1. ZnAl (space group P4/nmm), neutral carbon interstitial, supercell of 32 atoms, under aluminum-rich conditions: DFT-HSE06 (remark: doubtful: it includes the strain energy of another functional's geometry) ΔEf 1.55 eV
2. HgBiAs (space group R3m): optB86b-vdW electronic DOS in a window of about ±0.2 eV centered on the Fermi energy 0.319 states/eV per atom, Fermi velocity averaged over the Fermi surface 7.733 10⁵ m/s
3. cubic scandia (space group Ia-3), tantalum on the scandium site (site 1 of 2), site fraction 1/16: DFT-r2SCAN (remark: doubtful) total spin magnetic moment of the cell 1.926 μ_B
4. MgLaZn (10-10) (space group P-62m), 19.1 Å thick: r²SCAN+SOC electronic DOS in a window of about ±0.2 eV centered on the Fermi energy 0.915 states/eV per atom